Task: estimate the r2SCAN+rVV10 result for polar orthorhombic (Pca21) Hf0.5Zr0.5O2 with Gd on 3.12% of the cation sites, Sc on 3.12% of the cation sites and compensating vacancies on 1.56% of the O sites (stress-free, one quasi-random Hf15Zr15GdScO63 cell).
Answer: effective coordination number of Sc 6.7, mean bond length of Sc 2.168 Å, effective coordination number of O 3.4 and mean bond length of O 2.138 Å

Task: estimate the PBEsol ΔSCF on HSE06 geometries result for a Si atom (bonded to 4 O at 1.57 to 1.82 Å; 2.8 Å from the defect's centre; 4.0 Å into the amorphous SiO2 from the interface at the Ga face (0001) of GaN) at an O vacancy (charge +2; 3.6 Å into the amorphous SiO2 from the interface at the Ga face (0001) of GaN) in a stack of SiO2 on the polar faces of GaN (remark: atoms' shifts narrowly missed their lab check; one small model of the interface; atoms move off their sites; the frozen core made Si's shifts 12% too large in test molecules).
Answer: core-level Si 2p binding-energy shift (relative to the mean line inside the amorphous SiO2 without the defect) 1.82 eV, initial-state part of the Si 2p shift (relative to the mean line inside the amorphous SiO2 without the defect) 1.99 eV and final-state (screening) part of the Si 2p shift (relative to the mean line inside the amorphous SiO2 without the defect) -0.17 eV

Q: What does r²SCAN give for Al2O3/OsAl(110) interface with a thin melt-quenched Al2O3 layer on CsCl-type OsAl (surface cell of 102 Å², layer of 49 atoms/nm², ensemble average over 2 samples) (remark: not checked against measurements; a learned potential made the layer; the bare face reconstructs in this cell)?
A: The fraction of reflected electrons that keep their in-plane wavevector is 0.45 and the fraction of electrons reflected into another band is 0.46.

Task: estimate the ωB97M-V//ωB97X-D3(BJ) result for gaseous Mg(thd)2 (name: bis(2,2,6,6-tetramethyl-3,5-heptanedionato)magnesium) (remark: not checked against measurements).
Answer: vertical ionization energy 8.20 eV, adiabatic ionization energy 7.69 eV, adiabatic electron affinity 0.16 eV and anion vertical detachment energy 0.44 eV

Task: estimate the r2SCAN + T-matrix and Boltzmann transport result for Fe in an interstitial position (Fe_{i}) in zinc-blende Ge0.5Si0.5 (chemically ordered model, uncharged defects at 1E20/cm³, 2 unpaired e⁻ per defect) (remark: this method missed its lab check; leaves out scattering by the defect's spin or reorientation; the real, disordered material conducts heat much less well).
Answer: reduction of the lattice thermal conductivity at 300 K 43 % and added thermal resistivity at 300 K 5.9 m K/kW

Q: What does r2SCAN+rVV10 + SOC give for an in-layer tungsten interstitial in freestanding single-layer 2H-WS2 biaxially compressed by 2% (remark: the same atoms are lower as another defect; such values missed their lab check)?
A: The transition level above valence band (+1/0) is -0.02 eV, the transition level below conduction band (+1/0) is 1.79 eV, the transition level relative to the vacuum level (+1/0) is -5.68 eV, the transition level above valence band (0/-1) is 2.08 eV, the transition level below conduction band (0/-1) is -0.32 eV and the transition level relative to the vacuum level (0/-1) is -3.58 eV.

Task: estimate the ωB97M-V//r2SCAN+rVV10 result for Ti(NMe2)4 adsorbed on amorphous InGaZnO4 with 6.9 OH per nm² (adsorbed without dissociation, 0.86/nm²) (remark: not checked against measurements; one small patch, and a learned potential made the glass; the surface is metastable, as it has a lower form).
Answer: adsorption energy (negative if bound) -2.27 eV

Task: estimate the DD-r2SCAN result for Ir in an interstitial position (Ir_{i}) in 4H-SiC (lowest formation energy configuration for each q) (remark: not checked against measurements).
Answer: lowest principal value of the elastic dipole (positive if it expands the crystal) (charge +1, Fermi level at the valence band top) 25.6 eV, middle principal value of the elastic dipole (positive if it expands the crystal) (charge +1, Fermi level at the valence band top) 32.1 eV and highest principal value of the elastic dipole (positive if it expands the crystal) (charge +1, Fermi level at the valence band top) 34.4 eV

Task: estimate the RPBE//r2SCAN+rVV10 result for the reaction Y* + TiCl4(g) → [1 Ti in Y's place, with 1 Cl adsorbed]* + YCl3(g) at a top Y atom (originally bonded to 5 O) on adsorbate-free Y2O3(111) (bixbyite) (1.94 nm² surface cell) (remark: not checked against measurements).
Answer: reaction energy of the conversion -1.40 eV

Task: estimate the transition-state theory on HSE06-D3(BJ)//r2SCAN+rVV10 result for the reaction O-H* + SiH4 → O-SiH3* + H2 on methylated amorphous SiO2 (a model of SiOCH), with 2.8 Si-CH3 and 1.4 OH per nm² (1.45 nm² cell, gas at 10 Pa) (remark: not checked against measurements; one patch of a glass that a learned potential made; the slab may have a lower form).
Answer: log10 of the rate constant of desorption of the gaseous product in s⁻¹ (250 °C) 12.2

Task: estimate the r2SCAN+rVV10 result for the reaction H(surface) + HBr(g) → Br(surface) + H2(g) on silicon (111), monolayer hydrogen-terminated (one H per top Si atom), after 0.9 H per nm² are replaced by bromine (1.15 nm² surface cell) (remark: this method missed its lab check on metals).
Answer: mean reaction energy (from zero up to this coverage) -0.96 eV

Q: What does unimolecular rate theory on CCSD(T)//PBE0-D3(BJ) give for gaseous HI (10 Pa partial pressure, N2 buffer gas at 100 Pa) (remark: the same calculation in ωB97M-V missed its lab check on main-group rates)?
A: The log10 of an upper bound on the total one-step unimolecular decomposition rate in s⁻¹ (100 °C) is -33.6, the log10 of an upper bound on the total one-step unimolecular decomposition rate in s⁻¹ (200 °C) is -25.1, the log10 of an upper bound on the total one-step unimolecular decomposition rate in s⁻¹ (300 °C) is -19.5 and the log10 of an upper bound on the total one-step unimolecular decomposition rate in s⁻¹ (400 °C) is -15.7.

Task: estimate the r2SCAN on r2SCAN+rVV10 geometries result for a C atom (in C8H11O2Si; bonded to H and 2 C; one of 5 alike) of the adsorbed product of the step O-H* + SiPh(OMe)3 → O-SiPh(OMe)2* + MeOH on OH-terminated m-HfO2(-111) (terminal OH: 2.3 nm⁻², bridging OH: 2.3 nm⁻²) (0.76 nm⁻² coverage) (remark: the product may have lower forms).
Answer: Bader charge of C (ground state) 0.04 e, Bader charge of C (with the core hole, counting its charge) -1.24 e, adsorbate's gain of Bader electrons with the core hole (which overstates the charge transfer) 0.11 and range of the initial-state C 1s shifts over the like atoms (highest less lowest) 0.12 eV

Task: estimate the optB88-vdW//rev-vdW-DF2 result for Al(N(CH3)2)F2/RhAl(110) (Al/Rh-terminated) (remark: the same calculation in rev-vdW-DF2 missed its lab check).
Answer: adsorption energy (negative if bound) -2.51 eV and formation energy (against Al(s), CH4(g), NH3(g), HF(g) and H2(g)) -3.85 eV

Task: estimate the PBE0-D3(BJ)/SMD//B3LYP-D4 with no outer waters result for the aqueous conversion of [La(C6H5O7)(H2O)6] (tricapped trigonal prismatic, singlet, ligand bound by 3 carboxyl O, protonated at alcohol O) to [La(C6H5O7)(H2O)6] (tricapped trigonal prismatic, singlet, ligand bound by 1 alcohol OH and 2 carboxyl O, protonated at coordinated alcohol O) (ligand, in any protonation state: citrate) (remark: not checked against measurements).
Answer: standard Gibbs energy change at 25 °C -18.5 kJ/mol

Task: estimate the binary-encounter-Bethe (BEB) theory on Hartree-Fock orbitals with an ωB97M-V threshold result for gaseous GeH2(tBu) (name: (tert-butyl)dihydridogermanium) (remark: not checked against measurements).
Answer: total electron-impact ionization cross section at 50 eV 14.4 Å², total electron-impact ionization cross section at 70 eV 15.0 Å², total electron-impact ionization cross section at 100 eV 14.3 Å², total electron-impact ionization cross section at 200 eV 11.1 Å², total electron-impact ionization cross section at 500 eV 6.34 Å² and total electron-impact ionization cross section at 1000 eV 3.80 Å²